First-principles data

Formula	Space group	Case	Functional	Remark	Result
cubic Y2O3	Ia-3	pair made of a Si substitutional on Y and an Al substitutional on Y, charge +1, on the Y site with 6 O at 2.28 Å and the Y site with 6 O at 2.25 to 2.33 Å, atom: Al with 5 O at 1.84 to 2.07 Å, part of the defect	DFT (r2SCAN)	-	ground-state Bader charge of Al 2.49 e
reaction Ru(dmbd)(CO)2* → Ru(dmbd)(CO)* + CO* on Al/Ru-terminated RuAl(110)	-	dmbd: 2,3-dimethylbutadiene	RPBE//rev-vdW-DF2	this method puts whole depositions too far uphill	reaction energy at infinite separation of the adsorbed species -0.67 eV
intralayer interstitial Ru in free-standing monolayer WSe2 (2H phase)	-	-	rev-vdW-DF2	the same atoms are lower as another defect; not checked against measurements	formation energy in the 0 charge state from hcp Ru 4.62 eV
amorphous Ga-Zn oxide (Ga:Zn = 5:1)	-	O atom (bonded to 2 Ga and 1 Zn; 3.05 Å from the defect) at an O vacancy (charge +2; the missing O was bonded to 2 Ga and 1 Zn; nearest metals Ga at 2.0 Å, Ga at 2.1 Å, Zn at 2.5 Å, Ga at 3.6 Å and Zn at 3.7 Å)	DFT (r2SCAN)	not checked against measurements; a learned potential made the glass; without the cell's charged background, about 0.2 eV higher per unit of positive charge; with the core hole its sign may differ	initial-state O 1s core-level binding energy shift relative to the O average in the defect-free film 0.30 eV; initial-state oxygen 1s core-electron binding energy minus that of the same atom without the defect 0.40 eV